First-principles data

crystal & symmetry & theory & magnetic moment per atom [μB per atom] & expt. \\
\hline
monoclinic Fe$_{3}$MnMo$_{4}$Si$_{4}$ & #6 & r2SCAN & 0.0 & - \\
triclinic Cu$_{2}$O$_{5}$Zr$_{2}$ & #2 & r2SCAN & 0.0 & - \\
tetragonal Ga$_{4}$Ge$_{3}$ & #139 & r2SCAN & 0.0 & - \\
B20 MnSi & #198 & r2SCAN & 1.0 & saturation moment per atom 0.2 μB (below Curie temperature) \\